Simulation summary

C24H15F6O8NS8 (#2); rVV10; bulk modulus: 29 GPa
Al2Ga3Zr3 (#47); r²SCAN; bulk modulus: 106 GPa
Zr2Te (#194); GGA-PBEsol; bulk modulus: 101 GPa
CdI2-type silicon disulfide; optB88-vdW; bulk modulus: 49 GPa